Computed values

PBEsol gives NaInCl$_4$ (R$\bar{3}$m, No. 166) a ρ of 3.269 g/cc, an average nearest-neighbor distance ⟨d$_{NN}$⟩ of 2.647 angstrom, a unit cell dimension a of 4.890 angstrom, a lattice parameter c of 20.58 angstrom and a mean distance between the Cl site and its first-shell neighbors of 3.014 angstrom.
PBE0@PBE gives MgZn5O6 (P-4m2) a theoretical band-gap energy of 3.39 eV.